{"formula": "Dy3NiGaS7", "sg": "P63", "case": "at 600 K", "xc": "r²SCAN", "lattice thermal conductivity (a) [W/(m K)]": 0.79, "lattice thermal conductivity (b) [W/(m K)]": 0.79, "lattice thermal conductivity (c) [W/(m K)]": 1.3}
{"formula": "orthorhombic Sr₂ScGaO₅", "case": "p-type transport", "xc": "r²SCAN+SOC", "Seebeck coefficient at 600 K (doping 1e+18 per cm³) [μV/K]": 671, "Seebeck coefficient at 600 K (doping 1e+19 per cm³) [μV/K]": 474, "Seebeck coefficient at 600 K (doping 1e+20 per cm³) [μV/K]": 280, "Seebeck coefficient at 600 K (doping 1e+21 per cm³) [μV/K]": 117}
{"formula": "Cd₂SnSiAs₄", "sg": "No. 121", "case": "p-type transport", "xc": "r²SCAN+SOC", "remark": "The undoped crystal's own electrons and holes change the coefficient by 10 μV/K or more up to 10¹⁹ per cm³ at 300 K, up to 10²⁰ at 600 K and up to 10²⁰ at 900 K, and the second set's often at heavier doping and lower temperature too. Those values, of which some even have their sign reversed, hang on the gap, and on giving electrons and holes the same relaxation time. r2SCAN usually makes a gap too narrow", "Seebeck coefficient at 600 K (doping 1e+18 per cm³) [μV/K]": -41, "Seebeck coefficient at 600 K (doping 1e+19 per cm³) [μV/K]": -9, "Seebeck coefficient at 600 K (doping 1e+20 per cm³) [μV/K]": 171, "Seebeck coefficient at 600 K (doping 1e+21 per cm³) [μV/K]": 99}
{"formula": "Ga₄SnO₈", "sg": "No. 12", "xc": "r²SCAN", "mean phonon frequency (Ga) [cm-1]": 243, "mean phonon frequency (Sn) [cm-1]": 219, "mean phonon frequency (O) [cm-1]": 485}
{"formula": "stannite Cu₂HgSnTe₄", "xc": "r²SCAN+SOC", "remark": "The undoped crystal's own electrons and holes change the coefficient by 10 μV/K or more up to 10²⁰ per cm³ at 300 K, up to 10²⁰ at 600 K and up to 10²⁰ at 900 K, and the second set's often at heavier doping and lower temperature too. Those values, of which some even have their sign reversed, hang on the overlap, and on giving electrons and holes the same relaxation time. r2SCAN can close a real gap. HSE06 gives these bands a gap of 0.19 eV", "undoped carriers of each sign (300 K) [per cm³]": 4.2e+19, "undoped carriers of each sign (600 K) [per cm³]": 5.7e+19, "undoped carriers of each sign (900 K) [per cm³]": 8.3e+19}
{"formula": "Pd₃Bi₂Se₂", "sg": "No. 12", "xc": "HSE06+SOC", "undoped Seebeck coefficient with scattering by density of states (300 K) [μV/K]": -2, "undoped Seebeck coefficient with scattering by density of states (600 K) [μV/K]": -4, "undoped Seebeck coefficient with scattering by density of states (900 K) [μV/K]": -6}
{"formula": "ZnInF₆", "sg": "No. 148", "case": "T/K = 300", "xc": "r²SCAN", "cubic forces at classical thermal displacements percent of harmonic": 25, "four phonon percent of heat carrying phonons scattering": 9, "tunnelling percent of conductivity": 10}
{"formula": "Mo2GaC MAX phase", "sg": "P63/mmc", "case": "at 600 K", "xc": "r²SCAN", "median free path (heat carriers) [nm]": 5.6, "median speed (heat carriers) [km/s]": 2.5, "median lifetime (heat carriers) [ps]": 2.6}
{"formula": "Ba₃TiMo₂O₉", "sg": "No. 5", "xc": "r²SCAN+U and PBEsol+U", "remark": "signs depend on the cell's orientation", "piezoelectric stress coefficient (e14) [C/m²]": 0.35, "piezoelectric stress coefficient (e16) [C/m²]": -0.41, "piezoelectric stress coefficient (e21) [C/m²]": -0.53, "piezoelectric stress coefficient (e22) [C/m²]": -1.07, "piezoelectric stress coefficient (e23) [C/m²]": -0.58, "piezoelectric stress coefficient (e25) [C/m²]": 0.30}
{"formula": "MgCd₃Te₄", "sg": "No. 215", "case": "p-type transport", "xc": "r²SCAN+SOC", "Seebeck coefficient at 300 K (doping 1e+18 per cm³) [μV/K]": 493, "Seebeck coefficient at 300 K (doping 1e+19 per cm³) [μV/K]": 297, "Seebeck coefficient at 300 K (doping 1e+20 per cm³) [μV/K]": 125, "Seebeck coefficient at 300 K (doping 1e+21 per cm³) [μV/K]": 37}
{"formula": "Ca₂MgMoO₆", "sg": "No. 14", "case": "T/K = 300", "xc": "r²SCAN", "frequency below which heat is carried in 100 nm grains (50%) [cm-1]": 90, "frequency below which heat is carried in 100 nm grains (90%) [cm-1]": 281}
{"formula": "zircon-type yttrium arsenate", "case": "p-type transport", "xc": "r²SCAN+SOC", "Seebeck coefficient at 300 K (doping 1e+18 per cm³) [μV/K]": 717, "Seebeck coefficient at 300 K (doping 1e+19 per cm³) [μV/K]": 520, "Seebeck coefficient at 300 K (doping 1e+20 per cm³) [μV/K]": 326, "Seebeck coefficient at 300 K (doping 1e+21 per cm³) [μV/K]": 166}